[r²SCAN] (1 1 0)-oriented cubic Ta3N4 surface [I-43d] (remark: perhaps lowered by a distortion): surface energy σ = 0.4 J m-2
[r²SCAN] (11-26)-oriented rhombohedral Mn2Ti4Hf surface [R-3m]: surface energy σ = 1.9 J m-2